Within PBE0-D3(BJ)//ωB97X-D3(BJ), gas-phase MoCl(CO)4 fragmentation yielding MoCl(CO)3 and CO (remark: not checked against measurements) is found to have a bond dissociation energy at 0 K of 1.13 eV. The Zn_Ni defect in CaF2-type NiSi2 was studied in r2SCAN (remark: not checked against measurements), where its isotropic elastic dipole (positive for lattice expansion) equals 11.5 eV.